We ran DD-PBE0 on HSE06 geometries on Nb replacing Zr next to an O vacancy (Nb_Zr–V_O) in monoclinic zirconia [No. 14] (charge 0, spin 1/2, on the O site with 4 Zr at a mean 2.21 Å, about C1 symmetry, nucleus: Zr with 6 O at 2.03 to 2.31 Å, 3.35 Å from the atom with the most spin) (remark: not checked against measurements) and found that its quadrupole coupling eQVzz/h of ⁹¹Zr is -28.8 MHz.